Computed values

With r2SCAN+rVV10, we obtain for C13H14ClN in P2_1, No. 4 a quadrupole coupling size (Cl) of 4.23 MHz and a highest NQR line (Cl) of 2.37 MHz.